DFT results

formula & case & functional & remark & reaction enthalpy ΔH at T = 298 K [eV] \\
\hline
reaction Ru(CH2CHCHCH2)(PhEt)(g) + 8/7 chd(g) → Ru(s) + PhEt(g) + 38/21 C6H6(g) + 15/7 H2(g) & PhEt: ethylbenzene, chd: 1,3-cyclohexadiene & ωB97M-V with measured sublimation enthalpies & this method missed its lab check & -1.97 \\
reaction Ir(C2H4)2(acac)(g) + 3/2 HCHO(g) → Ir(s) + 7/2 C2H4(g) + 7/2 CO(g) + 2 H2(g) & acac: acetylacetonate & ωB97M(2) with measured sublimation enthalpies & the same calculation in ωB97M-V missed its lab check & 2.80 \\
the reaction Mo(acac)3(g) + 15/4 CH3OH(g) → Mo(s) + 39/4 CO(g) + 9 CH4(g) & acac: acetylacetonate & ωB97M-V with measured sublimation enthalpies & this method missed its lab check & 2.29 \\
reaction Ni(CO)4(g) + SiH3CH3(g) → NiSi(s) + 4 CO(g) + H2(g) + CH4(g) & - & ωB97M-V with measured sublimation enthalpies and rev-vdW-DF2's formation energy of the solid & this method missed its lab check & -0.60 \\
the reaction MoCl5(g) + 2 SiHCl3(g) + 9/2 H2(g) → MoSi2(s) + 11 HCl(g) & - & CCSD(T) with measured sublimation enthalpies and rev-vdW-DF2's formation energy of the solid & - & 1.79 \\
the reaction 3 Ir(acac)3(g) + 5 SiH3N(CH3)2(g) → Ir3Si5(s) + 9 CH3CHCH2(g) + 9 CH2CO(g) + 1/4 C2H4(g) + 9/2 CO2(g) + 5 HCN(g) + 15 H2(g) & acac: acetylacetonate & ωB97M(2) with measured sublimation enthalpies and rev-vdW-DF2's formation energy of the solid & the same calculation in ωB97M-V missed its lab check & 18.10 \\
reaction Rh(Me-amd)(CO)2(g) + [Al(CH3)2Cl]2(g) + 2 H2(g) → RhAl(s) + Al(Me-amd)Cl2(g) + 2 CO(g) + 4 CH4(g) & Me-amd: N,N'-dimethylacetamidinate & ωB97M(2) with measured sublimation enthalpies and rev-vdW-DF2's formation energy of the solid & the same calculation in ωB97M-V missed its lab check & -4.13 \\
reaction Rh(C2H4)2(acac)(g) + 3 Zn(C2H5)2(g) → Rh(s) + 3 Zn(g) + 19/2 C2H4(g) + 2 CO(g) + 7/2 H2(g) & acac: acetylacetonate & ωB97M-V with measured sublimation enthalpies & this method missed its lab check & 8.09 \\
reaction Ti(C6H6)2(g) + 3 SiH3Cl(g) → TiSi2(s) + 2 C6H6(g) + SiHCl3(g) + 4 H2(g) & - & CCSD(T) with measured sublimation enthalpies and rev-vdW-DF2's formation energy of the solid & - & -2.21 \\
the reaction 5 Al(C2H5)3(g) + TiBr4(g) → TiAl(s) + 4 Al(C2H5)2Br(g) + 7/2 C2H4(g) + 7/2 C2H6(g) & - & ωB97M-V with measured sublimation enthalpies and rev-vdW-DF2's formation energy of the solid & this method missed its lab check & -1.48 \\
reaction RuCp2(g) + SiCl4(g) + 7 H2(g) → RuSi(s) + 5 C2H4(g) + 4 HCl(g) & - & ωB97M(2) with measured sublimation enthalpies and rev-vdW-DF2's formation energy of the solid & the same calculation in ωB97M-V missed its lab check & 2.55 \\
reaction Al(CH3)3(g) + RuO4(g) → RuAl(s) + 3/2 C2H6(g) + 2 O2(g) & - & ωB97M-V with measured sublimation enthalpies and rev-vdW-DF2's formation energy of the solid & this method missed its lab check & -1.70 \\
overall reaction NbI5(g) + (13/4) SiH3N(CH3)2(g) = NbSi2(s) + (5/4) SiI4(g) + (13/4) CH3NCH2(g) + (13/2) H2(g) & - & ωB97M(2) with measured sublimation enthalpies and rev-vdW-DF2's formation energy of the solid & the same calculation in ωB97M-V missed its lab check & 1.98 \\
reaction IrH(PF3)4(g) + SiHCl3(g) + 1/2 H2(g) → IrSi(s) + 4 PF3(g) + 3 HCl(g) & - & CCSD(T) with measured sublimation enthalpies and rev-vdW-DF2's formation energy of the solid & - & 3.36 \\
the reaction Sc(Me-amd)3(g) + 3/2 [AlI3]2(g) + 3 H2(g) → Al3Sc(s) + 3 CH3CHNCH3(g) + 3 HCN(g) + 9 HI(g) & Me-amd: N,N'-dimethylacetamidinate & ωB97M-V with measured sublimation enthalpies and rev-vdW-DF2's formation energy of the solid & this method missed its lab check & 17.15 \\